{"formula": "dissociative ionization of gaseous P(OH)3 to P(OH)2⁺ + OH + 2e⁻ by electron impact", "xc": "PBE0-D3(BJ)//ωB97X-D3(BJ)", "remark": "not checked against measurements", "0 K thermochemical limit for the reaction [eV]": 11.58}
{"formula": "H⁻ production by DEA to gas-phase Si2H5 with SiH3SiH as the neutral fragment", "xc": "B2GP-PLYP-D3(BJ)//ωB97X-D3(BJ)", "remark": "not checked against measurements", "0 K thermochemical limit for the reaction [eV]": 2.53}
{"formula": "the gas-phase dissociative ionization e⁻ + ZnMe(hfac) → ZnMe + hfac⁺ (rearranged) + 2 e⁻", "case": "hfac: hexafluoroacetylacetonato", "xc": "B2GP-PLYP-D3(BJ)//ωB97X-D3(BJ)", "remark": "not checked against measurements", "0 K thermochemical limit for the reaction [eV]": 14.60}
{"formula": "the gas-phase ion-pair formation e⁻ + TiCp2Me → TiCpMe⁺ + Cp⁻ + e⁻", "xc": "ωB97M-V//ωB97X-D3(BJ)", "remark": "not checked against measurements", "0 K thermochemical limit for the reaction [eV]": 8.33}
{"formula": "gas-phase dissociative ionization e⁻ + Ge(allyl)Me3 → GeMe3⁺ + allyl + 2 e⁻", "xc": "PBE0-D3(BJ)//ωB97X-D3(BJ)", "remark": "not checked against measurements", "0 K thermochemical limit for the reaction [eV]": 8.93}
{"formula": "gas-phase ion-pair formation e⁻ + InCl2(SMe) → InCl(SMe)⁺ + Cl⁻ + e⁻", "xc": "PBE0-D3(BJ)//ωB97X-D3(BJ)", "remark": "not checked against measurements", "0 K thermochemical limit for the reaction [eV]": 7.57}
{"formula": "gas-phase dissociative electron attachment e⁻ + 1,3,5-C6H3F3 → C6H2F3⁻ (SMILES Fc1[c]c(F)cc(F)c1) + H", "case": "parent molecule: 1,3,5-trifluorobenzene", "xc": "B2GP-PLYP-D3(BJ)//ωB97X-D3(BJ)", "remark": "not checked against measurements", "0 K thermochemical limit for the reaction [eV]": 2.43}
{"formula": "gas-phase dissociative ionization e⁻ + GaCl2(StBu) → GaCl2⁺ + StBu + 2 e⁻", "xc": "B2GP-PLYP-D3(BJ)//ωB97X-D3(BJ)", "remark": "not checked against measurements", "0 K thermochemical limit for the reaction [eV]": 11.50}
{"formula": "Cl⁻ production by DEA to gas-phase CuClBr with CuBr as the neutral fragment", "xc": "ωB97M-V//ωB97X-D3(BJ)", "remark": "not checked against measurements; the double hybrid and the other functionals disagree", "0 K thermochemical limit for the reaction [eV]": -1.06}
{"formula": "Cl⁺ fragment ion production via e⁻ + InCl(NH2) → In(NH2) + Cl⁺ + 2e⁻ in the gas phase", "xc": "CCSD(T)//ωB97X-D3(BJ)", "remark": "not checked against measurements", "0 K thermochemical limit for the reaction [eV]": 15.08}
{"formula": "the gas-phase dissociative ionization e⁻ + SiH3Ph → SiH2Ph + H⁺ + 2 e⁻", "xc": "r²SCAN-D4//ωB97X-D3(BJ)", "remark": "not checked against measurements", "0 K thermochemical limit for the reaction [eV]": 17.22}
{"formula": "gas-phase dissociative ionization e⁻ + Ga(allyl)Me2 → Ga(allyl)Me + CH3⁺ + 2 e⁻", "xc": "B2GP-PLYP-D3(BJ)//ωB97X-D3(BJ)", "remark": "not checked against measurements", "0 K thermochemical limit for the reaction [eV]": 12.91}